Calculated properties

compound & space group & method & electron work function [eV] \\
\hline
cubic ZrCu2Zn (331) & Fm-3m, No. 225 & r²SCAN+rVV10 & 4.4 \\